Calculated properties

Q: What does r2SCAN on r2SCAN+rVV10 geometries give for a C atom (in C2H6In; bonded to 3 H and In; C-In 2.16 Å) of the adsorbed product of the step InMe3 → InMe2* + Me* on clean InP(110) (areal coverage of 0.68 per square nanometer) (remark: the product may have lower forms)?
A: The ground-state Bader charge of C is -0.37 e, the Bader charge on C in the core-hole state, including the charge of the hole is -1.21 e and the Bader electrons gained by the adsorbate upon core-hole creation (overestimates the charge transfer) is 0.31.

Task: estimate the LAK ΔSCF on r2SCAN geometries result for an O atom (bonded to 2 Ti at 2.02 Å and 2 Zr at 2.08 to 2.80 Å; 2.3 Å from the defect's centre; 1.4 Å outside the electrode's outer plane that the polarization points away from) at interstitial F (2.1 Å into the orthorhombic Hf0.5Zr0.5O2 from the electrode's outer plane that the polarization points away from) in a stack of orthorhombic Hf0.5Zr0.5O2 between TiN(111) electrodes with 5.6 more O per nm² (remark: atoms' shifts narrowly missed their lab check; one small model of the interface; the oxide has a head-to-head domain wall; the oxide's binding energies are probably too high).
Answer: O 1s CEBE (zero at E_F, scale calibrated to one measured line) 530.39 eV